Simulation summary

[PET-MAD-S 1.6 (machine-learned potential)] Cu₄ZrSnS₆ [Cm, #8] (remark: doubtful: the cell and its end members may not have kept one structure): enthalpy of mixing ΔH_mix from the Imm2 end members Cu₂SnS₃ and Cu₂ZrS₃ = 44.67 meV/atom